Formula; Symmetry; Case; Theory; Remark; Smallest-magnitude principal value of the ¹H hyperfine tensor [MHz]; ¹H hyperfine parameter A_2 (principal values ordered by magnitude) [MHz]; Strongest principal component of the ¹H hyperfine interaction [MHz]
alpha-Al2O3; R-3c; Ca on Al's site next to interstitial H, charge -1, spin 1/2, about C1 symmetry, nucleus: H with 2 Al at 1.91 to 1.99 Å and 6 O at 1.98 to 2.15 Å, part of the defect and with the most spin; HSE06; this charge is never the stable one; 1395; 1399; 1419